Formula & Space group & System & Method & Remark & Result \\
\hline
isolated neutral O–Ag atom pair & - & lowest electronic state found, relative to the separate atoms & scalar-relativistic ωB97M-V & not checked against measurements & interaction energy ΔE$_{int}$ at 0.2 Å 7131.7 eV; interaction energy ΔE$_{int}$ at 0.25 Å 4424.5 eV; interaction energy ΔE$_{int}$ at 0.3 Å 2884.1 eV; interaction energy ΔE$_{int}$ at 0.35 Å 1974.3 eV; interaction energy ΔE$_{int}$ at 0.4 Å 1410.1 eV; interaction energy ΔE$_{int}$ at 0.45 Å 1033.0 eV \\
gaseous Rh(OAc)3 & - & name: tris(acetato)rhodium & binary-encounter-Bethe (BEB) theory on Hartree-Fock orbitals with an ωB97M-V threshold & not checked against measurements; its ionization threshold is unsure; Hartree-Fock's electronic state may differ from DFT's & peak electron-impact TICS 24.2 Å²; position of the maximum in the electron ionisation cross-section 94 eV \\
Al:Hf$_{0.5}$Zr$_{0.5}$O$_2$ in the antipolar Pbca phase, 6.25 cation% Al, with compensating V_O on 1.56% of O sites & - & clamped to the polar phase's (111) plane at -2% biaxial strain, in its own lowest orientation, one quasi-random Hf15Zr15Al2O63 cell & HSE06 on r²SCAN+rVV10 geometries & not checked against measurements; the polar phase is strongly distorted & energy difference from the polar Pca2_1 film, E − E$_{film}$(Pca2_1) 20.5 meV per formula unit \\
the reaction CH3Br* → CH3* + Br* on Si-terminated C54-TiSi2(111) & - & - & rev-vdW-DF2 & - & stretched C-Br bond length in the TS geometry (bond breaking) 2.59 Å; magnitude of the imaginary frequency at the transition state in the rigid-slab approximation 291 cm^-1; Bader charge on the adsorbate in the transition state (net) -0.43 e; zero-point vibrational energy correction to the forward reaction barrier -0.08 eV \\
gas-phase dissociation SiCl3(NEt2)⁺ → SiCl3⁺ + NEt2 & - & - & ωB97M-V//ωB97X-D3(BJ) & not checked against measurements & energy change on dissociation at 0 K 3.60 eV \\
TiN (100), bare & - & bis(tert-butylimido)bis(dimethylamido)molybdenum adsorbed on a full inhibitor layer of bis(dimethylamino)dimethylsilane (bound by SiMe2(NMe2)2 → SiC4H12N* + C2H6N*; 1.1 per nm²), 1.78 nm² cell & transition-state theory on rev-vdW-DF2//r²SCAN+rVV10 & not checked against measurements; with estimated vibrations & log10 of the rate constant for non-dissociative desorption in s⁻¹ at 150 °C 12.6 \\
breakup of the free negative ion ReO$_3$H⁻ into ReO$_2$H⁻ and O fragments & - & - & ωB97M-V//ωB97X-D3(BJ) & not checked against measurements & energy change on dissociation at 0 K 5.70 eV \\
reaction in which HF$_2$⁻ cleaves the Si–O bond of the borosilicate glass model fragment Si(OH)$_3$-OB(OH)$_2$ in an aqueous medium & - & 3 further explicit waters, etchant at 1 mol/L, associative path & ωB97M-V/SMD//B3LYP-D4 & this method missed its lab check & electronic energy of the post-reactive complex measured from the reactants at infinite separation -80.8 kJ mol⁻¹ \\
*CHNH$_2$ → *NH$_2$ + *CH on the Si-terminated (111) facet of CoSi$_2$ & - & - & optB88-vdW//rev-vdW-DF2 & not checked against measurements & surface reaction energy ΔE, each adsorbate in its own cell -0.15 eV \\
BN & #216 & interstitial helium at an intrinsic stacking fault on the (111) plane, charge 0 & PBEsol on r²SCAN geometries & not checked against measurements & minimum segregation energy over the fault sites (E$_{seg}$ < 0 when bound) -0.720 eV \\
the reaction SiCl2F2* → SiClF2* + Cl* on Si-terminated TaSi2(10-12) & - & - & r²SCAN+rVV10//rev-vdW-DF2 & the same calculation in rev-vdW-DF2 missed its lab check & reaction barrier measured from the adsorbed reactant 0.71 eV; saddle-point energy with respect to the gaseous reactant 0.36 eV \\
Ti2CN & I41/amd & Co migration by the interstitial mechanism, an ordered alloy & r2SCAN & - & Bader charge of Co in the lowest-energy configuration 0.21 e; m_Co, lowest-energy state 0.0 μB; relaxation volume Ω$_{rel}$ of the lowest-energy state 15.8 Å³; shortest Co-C distance in the lowest-energy state 1.91 Å; shortest Co-N distance in the lowest-energy state 1.93 Å; shortest Co-Ti distance in the lowest-energy state 2.15 Å \\
amorphous Al2O3 with 7.2 OH per nm² & - & reaction O-H* + MoOCl4 → O-MoOCl3* + HCl at a full inhibitor layer of aniline (bound by aniline + OH* → C6H6N* + H2O; 4.5 per nm²), 1.11 nm² cell & r²SCAN+rVV10 & not checked against measurements; from a constrained structure, not a true saddle; one patch of a glass that a learned potential made; the slab has a lower form & ΔE‡ relative to the separated reactants 2.46 eV; ΔE$_{TS}$ = E$_{TS}$(with inhibitor) − E$_{TS}$(without inhibitor), best site on each surface 3.72 eV \\
a-In-Zn-O (cation ratio In:Zn = 1:3) & - & In atom (with a share of the trapped electrons; neighbours O at 2.12, 2.24, 2.31, 2.33 and 2.33 Å; nearest metal Zn at 2.84 Å; 2.01 Å from the defect) at an O vacancy (charge 0; the missing O was bonded to 3 In and 1 Zn; nearest metals In at 2.0 Å, In at 2.0 Å, In at 2.7 Å, Zn at 2.7 Å and Zn at 2.9 Å) & r²SCAN ΔSCF & not checked against measurements; a learned potential made the glass; it may ionize in a larger cell & In 3d core-level binding energy shift relative to the In average in the defect-free film -0.44 eV \\
aqueous cleavage of the Si-Si bond of SiH2-SiH2 in the ring SiH2(SiH2)4 (a cluster model of amorphous silicon) by F⁻ & - & 3 further explicit waters, etchant at 1 mol/L, an alternative to the lowest path found, associative path & r²SCAN-D4/SMD//B3LYP-D4 & this method missed its lab check; rough, as a constrained structure stands in for a saddle & overall free-energy barrier ΔG‡ (25 °C, largest climb from the reactants or any earlier minimum) 78.3 kJ mol⁻¹ \\
P4mm PbTiO$_3$(001) slab between two RuO$_2$-terminated SrRuO$_3$(001) electrodes held at the same potential & - & 21 cation planes thick, ending in PbO, cubic perovskite SrRuO3 strained to fit the film, abrupt single-domain model, at the interface that the polarization points toward & r²SCAN+rVV10 & not checked against measurements & 2D density of O(film)···Ru(electrode) close contacts 6.6 per nm²; length of the shortest contact between oxygen in the film and ruthenium in the electrode 2.11 Å; average O(film)–Ru(electrode) contact distance 2.11 Å; 2D density of Pb(film)···O(electrode) close contacts 26.6 per nm²; length of the shortest contact between lead in the film and oxygen in the electrode 2.54 Å; average Pb(film)–O(electrode) contact distance 2.54 Å \\